| Formula | Space group | Theory | Formation energy [eV per atom] |
|---|---|---|---|
| PbInLa6Ge | #174 | r2SCAN | -0.61 |
| E-phase NiTiSi | - | PET-OMat-S (machine-learned potential) | -0.82 |
| K2C4N4IBr | #12 | PBEsol | 0.08 |
| Y4CSn2 | I4/mmm | r2SCAN+rVV10 | -0.89 |